Within B3LYP-D4/C-PCM, TS2, oxidation of Si-Si by the HO₂⁻ ion in water, cluster SiH₂(SiH₃)-SiH₃ (silicon model) (4 further explicit waters, etchant at 1 mol/L, multistep oxidation; at this point: Si-O forms, Si-Si breaks, O-O breaks and H transfer) is found to have a Si(central)–Si(leaving) bond length of 2.500 Å, an imaginary-mode frequency ν_i (magnitude) of 378 cm⁻¹, a Si-O distance (forming bond) of 2.632 Å and an angle between the incoming and leaving groups at the reaction center of 40 degrees.